DFT results

the reaction Cu(acac)2* + O* → Cu(CH3C(O)CHC(CH2)O)(acac)* + OH* on Cu(111), acac: acetylacetonate | harmonic transition-state theory on RPBE//rev-vdW-DF2 (remark: the barrier may be too low, as DFT didn't follow the whole path; a lower minimum lies just before the saddle) | log10 k$_{fwd}$ (s⁻¹ per site, unit coverages) at 200 °C: 7.2 | log10 k$_{fwd}$ (s⁻¹ per site, unit coverages) at 300 °C: 8.1 | log10 k$_{fwd}$ (s⁻¹ per site, unit coverages) at 400 °C: 8.7
OH_ads → H_ads + O_ads on NiAl(110), Al/Ni-terminated | harmonic transition-state theory on rev-vdW-DF2 (remark: this method missed its lab check on barriers) | base-10 logarithm of the forward reaction rate constant in s⁻¹ at 200 °C: 4.8 | base-10 logarithm of the forward reaction rate constant in s⁻¹ at 300 °C: 6.1 | base-10 logarithm of the forward reaction rate constant in s⁻¹ at 400 °C: 7.1 | log10 of the reverse rate coefficient in s⁻¹ per surface site at 300 °C, for unit coverages of the reacting species: 2.7
splitting of adsorbed Ta(NH)Br$_5$ into adsorbed Ta(NH)Br$_4$ and one bromine adatom on the nitrogen-terminated (10-11) plane of epsilon-phase TaN | harmonic transition-state theory on r²SCAN+rVV10//rev-vdW-DF2 (remark: the same calculation in rev-vdW-DF2 missed its lab check on barriers) | base-10 logarithm of the forward reaction rate constant in s⁻¹ at 200 °C: 12.0 | base-10 logarithm of the forward reaction rate constant in s⁻¹ at 300 °C: 12.1 | base-10 logarithm of the forward reaction rate constant in s⁻¹ at 400 °C: 12.1 | log10 of the reverse rate coefficient in s⁻¹ per surface site at 300 °C, for unit coverages of the reacting species: -15.9
the reaction Ru(CH2CHCHCH2)(CO)3* → Ru(CO)3* + CH2CHCHCH2* on Ru(0001) | harmonic transition-state theory on optB88-vdW//rev-vdW-DF2 (remark: the same calculation in rev-vdW-DF2 missed its lab check on barriers) | base-10 logarithm of the forward reaction rate constant in s⁻¹ at 200 °C: 10.3 | base-10 logarithm of the forward reaction rate constant in s⁻¹ at 300 °C: 10.8 | base-10 logarithm of the forward reaction rate constant in s⁻¹ at 400 °C: 11.2 | log10 of the reverse rate coefficient in s⁻¹ per surface site at 300 °C, for unit coverages of the reacting species: 9.8 | log10 of the reaction probability per gas-surface collision at 300 °C: 0.0
elementary step CCHCHCCHO* + * → CCHCHC* + HCO* on Ir(111) | harmonic transition-state theory on optB88-vdW//rev-vdW-DF2 (remark: the same calculation in rev-vdW-DF2 missed its lab check on barriers) | base-10 logarithm of the forward reaction rate constant in s⁻¹ at 200 °C: 5.5 | base-10 logarithm of the forward reaction rate constant in s⁻¹ at 300 °C: 6.8 | base-10 logarithm of the forward reaction rate constant in s⁻¹ at 400 °C: 7.7 | log10 of the reverse rate coefficient in s⁻¹ per surface site at 300 °C, for unit coverages of the reacting species: 3.9
splitting of CoH(PF$_3$)$_4$* into CoH(PF$_3$)$_3$* + PF$_3$* on the mixed aluminum/cobalt-terminated CoAl(110) surface | harmonic transition-state theory on RPBE//rev-vdW-DF2 (remark: only an estimate, as no saddle converged; a reactant or product has no intact minimum; further bonds break past the saddle; the reactant is unbound in this method, so this means little) | base-10 logarithm of the forward reaction rate constant in s⁻¹ at 200 °C: -8.4 | base-10 logarithm of the forward reaction rate constant in s⁻¹ at 300 °C: -4.7 | base-10 logarithm of the forward reaction rate constant in s⁻¹ at 400 °C: -2.1
the reaction HfCl2* + H* → HfCl* + HCl* on Si-terminated HfSi(210) (axes b < c < a) | harmonic transition-state theory on optB88-vdW//rev-vdW-DF2 (remark: the same calculation in rev-vdW-DF2 missed its lab check on barriers; freeing the products takes more than this barrier; the saddle is mainly another motion than the bond's breaking; a reactant or product has no intact minimum) | log10 k$_{fwd}$ (s⁻¹ per site, unit coverages) at 200 °C: -14.9 | log10 k$_{fwd}$ (s⁻¹ per site, unit coverages) at 300 °C: -9.7 | log10 k$_{fwd}$ (s⁻¹ per site, unit coverages) at 400 °C: -6.1
HI_ads → H_ads + I_ads on IrAl(110), Al/Ir-terminated | harmonic transition-state theory on optB88-vdW//rev-vdW-DF2 (remark: the same calculation in rev-vdW-DF2 missed its lab check on barriers; the saddle is mainly another motion than the bond's breaking) | base-10 logarithm of the forward reaction rate constant in s⁻¹ at 200 °C: 12.1 | base-10 logarithm of the forward reaction rate constant in s⁻¹ at 300 °C: 12.1 | base-10 logarithm of the forward reaction rate constant in s⁻¹ at 400 °C: 12.1 | log10 of the reverse rate coefficient in s⁻¹ per surface site at 300 °C, for unit coverages of the reacting species: -3.1 | log10 of the reaction probability per gas-surface collision at 300 °C: 0.0
Mo(OH)Cl$_4$* → MoOCl$_4$* + H* on Mo(321) | harmonic transition-state theory on optB88-vdW//rev-vdW-DF2 (remark: the same calculation in rev-vdW-DF2 missed its lab check on barriers) | base-10 logarithm of the forward reaction rate constant in s⁻¹ at 200 °C: 6.2 | base-10 logarithm of the forward reaction rate constant in s⁻¹ at 300 °C: 7.5 | base-10 logarithm of the forward reaction rate constant in s⁻¹ at 400 °C: 8.4 | log10 of the reverse rate coefficient in s⁻¹ per surface site at 300 °C, for unit coverages of the reacting species: -3.1
the reaction SiCl3N(C(CH3)(NCH3))(CH3)* → SiCl2N(C(CH3)(NCH3))(CH3)* + Cl* on Si-terminated NiSi2(111) | harmonic transition-state theory on rev-vdW-DF2 (remark: this method missed its lab check on barriers; a lower, chelated state may have been missed; the saddle is mainly another motion than the bond's breaking) | base-10 logarithm of the forward reaction rate constant in s⁻¹ at 200 °C: 9.4 | base-10 logarithm of the forward reaction rate constant in s⁻¹ at 300 °C: 9.9 | base-10 logarithm of the forward reaction rate constant in s⁻¹ at 400 °C: 10.2
the reaction Pt(acac)2* → Pt(acac)* + acac* on Si-terminated PtSi(011) (axes b < a < c), acac: acetylacetonate | harmonic transition-state theory on r²SCAN+rVV10//rev-vdW-DF2 (remark: the same calculation in rev-vdW-DF2 missed its lab check on barriers; DFT didn't follow the whole path) | base-10 logarithm of the forward reaction rate constant in s⁻¹ at 200 °C: 9.8 | base-10 logarithm of the forward reaction rate constant in s⁻¹ at 300 °C: 10.1 | base-10 logarithm of the forward reaction rate constant in s⁻¹ at 400 °C: 10.3 | log10 of the reverse rate coefficient in s⁻¹ per surface site at 300 °C, for unit coverages of the reacting species: -21.2 | log10 of the reaction probability per gas-surface collision at 300 °C: 0.0
the reaction RhH* → Rh* + H* on Rh(111) | harmonic transition-state theory on rev-vdW-DF2 (remark: this method missed its lab check on barriers) | base-10 logarithm of the forward reaction rate constant in s⁻¹ at 200 °C: 10.8 | base-10 logarithm of the forward reaction rate constant in s⁻¹ at 300 °C: 11.1 | base-10 logarithm of the forward reaction rate constant in s⁻¹ at 400 °C: 11.4 | log10 of the reverse rate coefficient in s⁻¹ per surface site at 300 °C, for unit coverages of the reacting species: 11.6
Mo(NH)(PF$_3$)$_2$* decomposition to MoN(PF$_3$)$_2$* + H* over Mo/N-terminated β-Mo$_2$N(001) | harmonic transition-state theory on rev-vdW-DF2 (remark: this method missed its lab check on barriers) | base-10 logarithm of the forward reaction rate constant in s⁻¹ at 200 °C: 3.6 | base-10 logarithm of the forward reaction rate constant in s⁻¹ at 300 °C: 5.4 | base-10 logarithm of the forward reaction rate constant in s⁻¹ at 400 °C: 6.7 | log10 of the reverse rate coefficient in s⁻¹ per surface site at 300 °C, for unit coverages of the reacting species: 5.2
splitting of surface-bound SiCl$_3$N(C(CH$_3$)(NCH(CH$_3$)$_2$))(CH(CH$_3$)$_2$) into surface-bound SiCl$_3$ and N,N'-diisopropylacetamidinate fragments on the Si-terminated (111) face of CoSi$_2$, iPr-amd: N,N'-diisopropylacetamidinate | harmonic transition-state theory on rev-vdW-DF2 (remark: this method missed its lab check on barriers; a lower, chelated state may have been missed; a lower path, on which other bonds change too, may exist) | base-10 logarithm of the forward reaction rate constant in s⁻¹ at 200 °C: -11.2 | base-10 logarithm of the forward reaction rate constant in s⁻¹ at 300 °C: -7.3 | base-10 logarithm of the forward reaction rate constant in s⁻¹ at 400 °C: -4.5
CHCC* dissociation to CH* + C2* on Al$_3$Ti(110)-Al | harmonic transition-state theory on RPBE//rev-vdW-DF2 | base-10 logarithm of the forward reaction rate constant in s⁻¹ at 200 °C: -5.1 | base-10 logarithm of the forward reaction rate constant in s⁻¹ at 300 °C: -1.9 | base-10 logarithm of the forward reaction rate constant in s⁻¹ at 400 °C: 0.3 | log10 of the reverse rate coefficient in s⁻¹ per surface site at 300 °C, for unit coverages of the reacting species: 5.2
the reaction CH3CHO* → CH3CO* + H* on W(110) | harmonic transition-state theory on r²SCAN+rVV10//rev-vdW-DF2 (remark: the same calculation in rev-vdW-DF2 missed its lab check on barriers) | base-10 logarithm of the forward reaction rate constant in s⁻¹ at 200 °C: 11.8 | base-10 logarithm of the forward reaction rate constant in s⁻¹ at 300 °C: 12.1 | base-10 logarithm of the forward reaction rate constant in s⁻¹ at 400 °C: 12.3 | log10 of the reverse rate coefficient in s⁻¹ per surface site at 300 °C, for unit coverages of the reacting species: 4.3 | log10 of the reaction probability per gas-surface collision at 300 °C: 0.0